Calculated properties

ordered Mg0.5Zn0.5Se (space group #115), iridium on the magnesium site, an ordered alloy by DD-RSH-CAM -> Ir–Se nearest-neighbour bond length for charge 0 2.51 angstrom, off-centre displacement of the Ir atom at charge 0 0.01 angstrom, Ir–Se nearest-neighbour bond length for charge -1 2.45 angstrom, off-centre displacement of the Ir atom at charge -1 0.40 angstrom